hybrid DFT (HSE06) predicts that Ga on the As site in zincblende gallium arsenide (charge -1, spin 1/2, about C3v symmetry, nucleus: As with 4 Ga at 2.45 to 2.46 Å, 4.1 Å from the atom with the most spin, mean of 3 alike) (remark: the isotropic part lacks core polarization; in a test radical the isotropic part was over 25% off the all-electron value) has a ⁷⁵As isotropic hyperfine coupling constant a_iso of 37.3 MHz and a ⁷⁵As anisotropic hyperfine constant b (A∥ = a + 2b) of 16.7 MHz.